Calculated properties

Calculations on the loss of Br⁻ from SnBr$_3$ on gas-phase electron attachment to leave neutral SnBr$_2$ with CCSD(T)//ωB97X-D3(BJ) (remark: not checked against measurements) yield a thermodynamic threshold (T = 0 K) of -1.90 eV.

With HSE06 on r2SCAN+rVV10 geometries, we obtain for Pca2₁ HfO$_2$ with 6.25% Ti on the cation sites (no applied stress, one quasirandom Hf$_{30}$Ti$_2$O$_{64}$ supercell, single-domain homogeneous reversal by way of the T phase (P4_2/nmc)) a calculated VBM–CBM gap (at the transition state) of 4.92 eV.

Calculations on the dissociation step MoO(OH)Br$_2$(ad) → MoOBr$_2$(ad) + OH(ad) on β-Mo$_2$N(001) with mixed Mo/N termination with RPBE//rev-vdW-DF2 (remark: this method puts whole depositions too far uphill) yield a reaction energy with each species adsorbed separately of 0.82 eV.

With HSE06 on r2SCAN+rVV10 geometries, we obtain for an unsupported 6-cation-layer HfO$_2$ (010) slab cleaved from the monoclinic P21/c phase (both in-plane lattice parameters strained by +1.5%, bare faces) (remark: not checked against measurements) a surface energy γ (mean of both faces, relative to the equally strained crystal) of 1.53 J m-2, an energy relative to the unstrained bulk monoclinic (P21/c) phase of 437.0 meV per cation, an E$_{bulk}$(parent crystal, same strain) − E$_{bulk}$(monoclinic P21/c, unstrained) of 5.0 meV per cation and a magnitude of the vacuum-level step across the film of 0.00 eV.

Calculations on In-doped wurtzite AlN with In on 16.7% of cation sites ((0001) film, +1% biaxial strain, Al$_{40}$In$_8$N$_{48}$ SQS cell, homogeneous polarization switching via the h-BN-like structure) with r2SCAN+rVV10 yield a volume per cation at the transition state of 20.36 Å3, an axial ratio c/a at the transition state of 1.430 and a calculated VBM–CBM gap (at the transition state) of 2.87 eV.

With r2SCAN + transition-state theory, we obtain for O vacancy in a-InGaZnO$_4$ (quench rate 3 K/ps) (168-atom supercell, sample 1) (remark: a learned potential made the glass; not checked against measurements) a log10 D (cm²/s) at 100 °C, E$_F$ at the CBM, with trapping in charge state 0 of -21.0, a log10 D (cm²/s) at 200 °C, E$_F$ at the CBM, with trapping in charge state 0 of -16.6, a log10 D (cm²/s) at 300 °C, E$_F$ at the CBM, with trapping in charge state 0 of -13.7 and a log10 D (cm²/s) at 400 °C, E$_F$ at the CBM, with trapping in charge state 0 of -11.8.

Calculations on an O atom (bonded to 3 In and 1 Ga; 2.66 Å from the defect) at interstitial H (charge +1; as a hydroxyl; nearest metals Ga at 2.4 Å, In at 2.7 Å, Ga at 2.8 Å, In at 2.9 Å and In at 3.1 Å) in a-InGaO (In:Ga = 1:1) with HSE06 on r2SCAN geometries (remark: such values missed their lab check; a learned potential made the glass; includes a lasting rearrangement of the glass) yield a ¹⁷O quadrupole coupling constant (C_Q) of 1.77 MHz.

With HSE06 on r2SCAN geometries, we obtain for an O atom (bonded to 1 In and 2 Ga; 2.64 Å from the defect) at interstitial H (charge -1; as H on metal; nearest metals Ga at 1.7 Å, In at 2.3 Å, Ga at 2.5 Å, In at 2.8 Å and In at 3.1 Å) in a-InGaO (In:Ga = 1:5) (remark: such values missed their lab check; a learned potential made the glass; usually not the lowest form at this charge) a ¹⁷O quadrupole coupling constant (C_Q) of 4.26 MHz.

With transition-state theory on r2SCAN+rVV10, we obtain for the reaction Ru(dmbd)(CO)3 → Ru(dmbd)(CO)2* + CO (Ru(dmbd)(CO)3 = tricarbonyl(2,3-dimethylbutadiene)ruthenium) at a full inhibitor layer of butanal (bound by butanal → C4H8O*; 0.9 per nm²) on amorphous Si$_3$N$_4$ surface with 4.3 NH$_2$ nm⁻² and 4.3 NH nm⁻² (10 Pa gas pressure, 1.16 nm² cell) (remark: not checked against measurements; from a constrained structure, not a true saddle; its edge-sharing tetrahedra may be unusually reactive; one patch of a glass that a learned potential made; the constraint may raise the top; the slab has a lower form; the true top may be higher; with estimated vibrations) an E$_a$(from adsorbed state, 250 °C) in the Arrhenius rate law of 1.94 eV, a log₁₀ of the Arrhenius prefactor for the surface reaction starting from the adsorbed state, in s⁻¹, at 250 °C of 14.2, a log k (base 10, k in s⁻¹) for the surface reaction from the adsorbed state at 250 °C of -4.5 and a base-10 logarithm of the reactive sticking coefficient, 250 °C of -17.0.

With HSE06 on r2SCAN geometries, we obtain for heavily doped InGaZnO$_4$ (R3m) in which 3.1×10²¹ tin atoms per cm³ replace 25% of the gallium atoms (gallium and zinc occupying different crystal layers, neutral dopant superlattice, r2SCAN cell parameters of the undoped host, SOC excluded) (remark: not checked against measurements) a M$_{rms}$·V$_{cell}$ for dopant scattering of electrons (q = 1.12 Å⁻¹, states 2.69 eV from E$_c$) of 110 eV Å³.

With r2SCAN+rVV10, we obtain for MoOCl4 adsorbed on a full inhibitor layer of acetylacetone (enol) (bound by Hacac → C5H7O2* + ½ H2; 3.4 per nm²), less one molecule per cell, on pristine (100) surface of TiN (1.78 nm² supercell) a minimum interatomic distance between Cl of the adsorbed molecule and Ti of the substrate surface of 2.49 Å, a precursor Mo height relative to the top of the undisturbed layer (highest heavy atom) of -0.7 Å and a net Bader charge of the adsorbed molecule of -1.30 e.

Calculations on V(NMe2)4 adsorbed on hydroxylated α-Al2O3(0001), with 15.3 bridging OH per nm² (adsorbed without dissociation, 0.73/nm²) with r2SCAN+rVV10 yield a min. d(H···N), H-bond with surface O-H as the donor of 2.27 Å, a maximum adsorption-induced V–N bond length change of 0.025 Å and a maximum adsorption-induced C–N bond length change of 0.010 Å.

Calculations on an O atom (bonded to 2 In and 2 Zn; to 2 In and 1 Zn without the defect; 2.11 Å from the defect) at an O vacancy holding one H (charge -1; as H on metal; the missing O was bonded to 2 In and 1 Zn; nearest metals In at 1.9 Å, Zn at 2.1 Å, In at 2.2 Å, In at 3.2 Å and Zn at 3.6 Å) in amorphous In-Zn oxide (In:Zn = 1:1) with HSE06 on r2SCAN geometries (remark: such values missed their lab check; a learned potential made the glass; the structure isn't a minimum in HSE06; it may ionize in a larger cell; metals trap two of the electrons, and in HSE06 such forms are almost never as stable as charge +1) yield a ¹⁷O quadrupole coupling constant (C_Q) of -1.94 MHz.

With transition-state theory on rev-vdW-DF2//r2SCAN+rVV10, we obtain for the reaction SiMe(NMe2)3 → C7H20N3Si* + H* (by C-H scission; SiMe(NMe2)3 = tris(dimethylamino)(methyl)silane) on clean Cu(111) (10 Pa gas pressure, 0.88 nm² cell) (remark: this method missed its lab check on sticking probabilities; assumes that the H is carried off) a log₁₀ of the net reaction rate per surface site (s⁻¹) at 150 °C, side reactions ignored of -2.5, a log₁₀ of the net reaction rate per surface site (s⁻¹) at 250 °C, side reactions ignored of -2.4, a log₁₀ of the net reaction rate per surface site (s⁻¹) at 350 °C, side reactions ignored of -2.2 and a log₁₀ of the net reaction rate per surface site (s⁻¹) at 450 °C, side reactions ignored of -2.1.

Calculations on Zn on Al's site in CuAu-ordered GaAlAs2 [P-4m2] (an ordered alloy) with DD-RSH-CAM yield a nearest-neighbour Zn–As distance, charge state 0 of 2.45 Å, a Zn displacement from the ideal lattice site, charge state 0 of 0.02 Å, a nearest-neighbour Zn–As distance, charge state -1 of 2.46 Å and a Zn displacement from the ideal lattice site, charge state -1 of 0.01 Å.

Calculations on Fe solute atom at an Ta lattice site, coherent TB on (112), in elemental tantalum [Im$\bar{3}$m] (with an in-plane translation away from the ideal structure) with PBEsol on r2SCAN geometries (remark: not checked against measurements; this method finds another magnetic state) yield a ΔE$_{seg}$ (site adjacent to the fault plane, nearest position, negative = segregation favored) of 0.148 eV and an E$_{seg}$ at the most stable site near the fault, negative for binding of 0.019 eV.

With LAK on r2SCAN geometries, we obtain for an In atom (neighbours O at 2.08, 2.09, 2.13, 2.14, 2.33 and 2.64 Å; nearest metal Ga at 3.02 Å; 4.97 Å from the defect) at an O vacancy (charge +1; the missing O was bonded to 1 In and 2 Zn; nearest metals Zn at 1.6 Å, In at 2.0 Å, Zn at 2.5 Å, Zn at 3.3 Å and Zn at 3.4 Å) in amorphous In-Ga-Zn-O (In:Ga:Zn = 2:1:3) (remark: not checked against measurements; a learned potential made the glass; the structure isn't a minimum in HSE06; it may ionize in a larger cell; the isotropic part lacks core polarization; this form is never the stable one in HSE06) an isotropic hyperfine constant A$_{iso}$ of ¹¹⁵In of 74.4 MHz, a ¹¹⁵In HFCC (smallest-magnitude principal component) of 72.0 MHz, a ¹¹⁵In A-tensor principal value (middle by absolute value) of 72.5 MHz and a principal hyperfine parameter A$_{ii}$ of ¹¹⁵In (largest in magnitude) of 78.7 MHz.

Calculations on gas-phase SbO(OH)⁺ production via e⁻ + SbO(OH)$_2$ → SbO(OH)⁺ + OH + 2e⁻ with PBE0-D3(BJ)//ωB97X-D3(BJ) (remark: not checked against measurements) yield a thermodynamic threshold (T = 0 K) of 11.56 eV.

Calculations on dissociation of adsorbed Al(CH$_3$)F into adsorbed Al(CH$_3$) and an adsorbed F atom on Al-terminated γ-TiAl(110) with harmonic transition-state theory on RPBE//rev-vdW-DF2 yield a log₁₀ of the forward rate constant k$_f$ (s⁻¹) at 200 °C of 9.4, a log₁₀ of the forward rate constant k$_f$ (s⁻¹) at 300 °C of 10.0, a log₁₀ of the forward rate constant k$_f$ (s⁻¹) at 400 °C of 10.5 and a log₁₀(k_−1/s⁻¹), reverse step, per site with θ = 1 for each reacting adsorbate, T = 300 °C of 12.5.

With RPBE-D3//r2SCAN+rVV10, we obtain for Zr(NMe2)4 adsorbed on hydroxylated rutile SnO2(110), with 4.7 terminal OH and 4.7 bridging OH per nm² (coverage 0.78 per nm², reacted: ZrC8H26N4 (with H2 from the surface, on O)) (remark: not checked against measurements; depends on the slab's thickness; other products may be lower) a reactive chemisorption energy, gas-phase reference (negative = exothermic) of -3.25 eV.

Calculations on a Ga dangling bond back-bonded to three N atoms near the Al$_2$O$_3$/Al$_{0.25}$Ga$_{0.75}$N(0001) interface (0.9 Å into the Al0.25Ga0.75N from interface 1, the Ga face, (0001), of Al0.25Ga0.75N against Al2O3, total charge 0, reaction: Ga-H + H2O → Ga-OH + H2) with HISS (remark: one path at one site in one model; not checked against measurements) yield an initial-state energy relative to the isolated neutral passivated site and gas-phase H$_2$O of 0.68 eV and a transition-state energy E$_{TS}$ referenced to the isolated neutral passivated dangling bond and H$_2$O(g) of 1.52 eV.

Calculations on the recoil ejection of SiF from the surface of Cl-passivated Si(111) (one Cl per top-layer Si) after substitution of F for Cl at 7.8 nm⁻² (SiF group with 3 Si–Si bonds to the solid and its Si at 1.61 Å below the outermost atom, launched as a whole with 7.584 eV along the outward normal, 1.15 nm² surface cell, T = 0 K, single trajectory) with r2SCAN molecular dynamics yield an increase in potential energy at t = 9.47 fs of 0.90 eV, an increase in potential energy at t = 20.12 fs of 2.81 eV, an increase in potential energy at t = 33.9 fs of 4.58 eV, an increase in potential energy at t = 50.61 fs of 5.16 eV, an increase in potential energy at t = 69.39 fs of 5.58 eV and an increase in potential energy at t = 92.28 fs of 6.38 eV.

With rev-vdW-DF2, we obtain for BCl3 adsorbed on bare Rh(111) (coverage 1.01 per nm², reacted: split into BCl2 (on Rh) and Cl (on Rh), 1 B-Cl bond opened) (remark: the same calculation in r2SCAN+rVV10 missed its lab check; other products may be lower) a reactive chemisorption energy, gas-phase reference (negative = exothermic) of -2.21 eV.

Calculations on an ordered monolayer of the thiol C10H5F17S (R-SH → RS* + ½ H2, R = 1H,1H,2H,2H-perfluorodecyl) on clean Mo(110) (molecules packed at 2.86 per nm², 1 to a cell) with BEEF-vdW on rev-vdW-DF2 geometries (remark: not checked against measurements) yield a per-molecule reaction energy ΔE$_r$ (from the uncoated surface and gaseous reactant, ΔE$_r$ < 0 favorable) of -3.06 eV and a work function of the unfunctionalized surface of 4.79 eV.